Calculated properties

| Compound | Method | Remark | Result |
|---|---|---|---|
| a-Co–Fe–B (62 at.% Co, 15 at.% Fe and 23 at.% B) | r2SCAN | a learned potential made the glass | density (d) 8.073 g/cm^3; mean coordination number 12.1; average bond distance 2.399 Å; per-atom formation energy 0.00437 eV atom⁻¹ |
| amorphous C90Si10 at 3.077 g/cm³ | r²SCAN+rVV10 | a learned potential made the glass | elastic modulus 527 GPa; mean coordination number 3.72; average bond distance 1.605 Å; per-atom formation energy 0.629 eV atom⁻¹; pressure P 9.6 GPa |
| amorphous Si57Al27Y16 oxide | r²SCAN with HSE06's shift | a learned potential made the glass | computed Tauc bandgap Eg 6.45 eV; n(633 nm) 1.609 |
| melt-quenched amorphous zinc silicon tin oxide (Si/(Zn+Si+Sn) = 0.3, Sn/(Zn+Si+Sn) = 0.14) | r²SCAN with HSE06's shift | a learned potential made the glass | n(633 nm) 1.823 |
| melt-quenched amorphous silicon yttrium zirconium boron oxide (Y/(Si+Y+Zr+B) = 0.26, Zr/(Si+Y+Zr+B) = 0.24, B/(Si+Y+Zr+B) = 0.07) | r²SCAN+rVV10 | a learned potential made the glass | density (d) 3.930 g/cm^3; elastic modulus 93.4 GPa; average cation coordination number 5.18; average bond distance 1.992 Å; per-atom formation energy -3.33 eV atom⁻¹ |
| melt-quenched amorphous SiYLaZrON (19.4 at.% Si, 9.5 at.% Y, 6.9 at.% La, 2.3 at.% Zr, 49.5 at.% O and 12.4 at.% N) | r2SCAN | a learned potential made the glass | static dielectric constant 13.6 |
| amorphous Si79Al13Sr8 oxynitride with 60% N | r²SCAN+rVV10 | a learned potential made the glass | density (d) 3.038 g/cm^3; elastic modulus 164 GPa; average cation coordination number 4.24; average bond distance 1.846 Å; per-atom formation energy -1.83 eV atom⁻¹ |
| melt-quenched amorphous Ge–As–Se–S (16 at.% Ge, 5 at.% As, 16 at.% Se and 63 at.% S) | r²SCAN with HSE06's shift | a learned potential made the glass; this method failed a lab check: Tauc gap, between like materials | computed Tauc bandgap Eg 2.21 eV |